Simulation summary

compound	space group	case	theory	remark	result
Bi₂Si₂O₇	C2/m	tin at the silicon position (Sn_Si), 1 out of 6	SCAN	doubtful: it includes the strain energy of another functional's geometry	substitution energy 4.97 eV
niobium gallium carbide MAX phase	P6₃/mmc	arsenic at the gallium position (As_Ga), 1 out of 8	r²SCAN+SOC	doubtful	substitution energy 0.05 eV
Li₂CoCrO₄	P2/m	-	GGA-PBEsol	-	lattice constant a 4.905 Å; lattice constant b 2.828 Å; lattice constant c 4.996 Å
MgMnGe (100) surface	P4/nmm	thickness t = 5.7 Å	GGA-PBEsol	-	mean distance to the nearest neighbour 2.525 Å; distance between the film's outermost nuclei 4.032 Å; shortest distance between two atoms 2.404 Å
CsV₂S₂O	P4/mmm	manganese at the vanadium position (Mn_V), 1 out of 8	HSE06	-	net spin moment of the cell 2 μB; largest spin moment on one atom 4.170 μB
Mg₃AgIn₁₂	P4/mmm	neutral indium vacancy defect (v_In) (site 3 of 5), supercell size: 32 atoms, reference: pure elements	HSE06	doubtful: it includes the strain energy of another functional's geometry	formation energy 0.43 eV
Sr₃Ga₈	P1̄	-	rev-vdW-DF2	-	density of states within about 0.4 eV of the Fermi level 0.397 states/eV per atom
Au₈CuIn₂	Immm	-	HSE06	doubtful: it includes the strain energy of another functional's geometry	formation energy -0.10 eV/atom
WMo₃S₇Te	Pm	bismuth at the molybdenum position (Bi_Mo) (site 2 of 3), 1 out of 12	MACE-MPA-0 (machine-learned potential)	doubtful: it includes the strain energy of another functional's geometry	substitution energy 4.90 eV
Sc₂PdAu	P4/mmm	neutral scandium-on-gold antisite defect (Sc_Au), supercell of 32 atoms	r²SCAN	-	density of states within about 0.4 eV of the Fermi level 0.747 states/eV per atom
Ba₂Rh	P4₂/mnm	-	HSE06	-	density of states within about 0.4 eV of the Fermi level 0.719 states/eV per atom
Pd5SnSe2	I4/mmm	-	r²SCAN	-	density of states within about 0.2 eV of the Fermi level 0.406 states/eV per atom
Sc4PtNi2Au	R-3m	(11-20) surface, 9.1 Å film	r²SCAN+rVV10	-	work function 3.57 eV
TaMo₃ (001) surface	P4/nmm	thickness t = 12.7 Å	GGA-PBEsol	-	surface energy 4.08 J/m2
Pu₄Bi₃Sb	Pm3̄m	-	GGA-PBEsol	-	density 11.63 g/cm³; mean distance to the nearest neighbour 3.134 Å; lattice constant a 6.267 Å; mean distance from Bi to its 6 nearest neighbours 3.134 Å; mean distance from Sb to its 6 nearest neighbours 3.134 Å
In₈P₄As₃Sb	P3m1	neutral indium vacancy defect (v_In) (site 1 of 8), supercell size: 48 atoms, reference: pure elements	r²SCAN	-	formation energy 4.43 eV